Zn2InAlO5 [P63/mmc] | DFT-PBEsol | atomic volume 11.4 Å³/atom
Ba2SnTiO6 [#25], external pressure of 3 GPa | PET-OMAD-S (machine-learned potential) | atomic volume 13.1 Å³/atom
Li4CSe6O [#157] | PBE+D4 | atomic volume 17.9 Å³/atom
CaNi5 [#191] | DFT (LDA) (remark: doubtful) | atomic volume 12.6 Å³/atom
Ba2FeTaO6 (barium iron tantalate) [#123], (001) in-plane biaxial strain of -3% | DFT-PBE (remark: not the ground state) | atomic volume 13.5 Å³/atom
Ti2IrNi [Fm-3m] | DFT-r2SCAN | atomic volume 14.2 Å³/atom
Y3Si6N11 [#100], +1% uniaxial deformation along [001] | MACE-MPA-0+D3(BJ) (machine-learned potential) | atomic volume 11.8 Å³/atom
Mg3ZnS4 [#156] | MACE-MPA-0 (machine-learned potential) | atomic volume 22.4 Å³/atom
TaVC [#156] | DFT-r2SCAN | atomic volume 12.4 Å³/atom
Nb3VCN3 [#25] | DFT-PBE | atomic volume 10.5 Å³/atom
BiSbSeTe2 [#160] | PET-MAD-S 1.6+D3(BJ) (machine-learned potential) | atomic volume 31.7 Å³/atom
CuAu-ordered InGaSb2 | DFT-PBEsol | atomic volume 31.3 Å³/atom
KLiMoO4 (lithium potassium molybdate) [#8] | MACE-MPA-0 (machine-learned potential) | atomic volume 18.3 Å³/atom
HfVO4 [#119], (001) in-plane biaxial strain of -1% | DFT-PBE | atomic volume 12.5 Å³/atom
Hf2CuZnSi4 [#115] | PET-OMAD-S (machine-learned potential) | atomic volume 15.1 Å³/atom
Sr3ZrTi2O9 [#123] | DFT-PBE | atomic volume 13.0 Å³/atom
WRu2Al [#225] | DFT-PBEsol | atomic volume 14.0 Å³/atom
Sc2Ge2Te5 [#156], P3m1 site ordering, fraction of unlike pairs = 36% | rev-vdW-DF2 | atomic volume 28.6 Å³/atom
Sn2GeSi3N8 [Pm], -3% biaxial strain in the (001) plane | DFT-PBEsol | atomic volume 12.0 Å³/atom
SrCu2Sb2 [P4/nmm], +0.5% biaxial strain in the (001) plane | DFT-PBEsol | atomic volume 21.9 Å³/atom
HfZrTi2O8 [#8], -1% uniaxial deformation along [010] | DFT-PBEsol | atomic volume 13.1 Å³/atom
NaScNb2O6 [P4/mmm] | MACE-MPA-0 (machine-learned potential) | atomic volume 12.8 Å³/atom
SrCeO3 (strontium cerate) [#156], (0001) in-plane biaxial strain of -2% | DFT-r2SCAN | atomic volume 15.1 Å³/atom
Fe13Co3 [#123] | DFT-r2SCAN | atomic volume 11.5 Å³/atom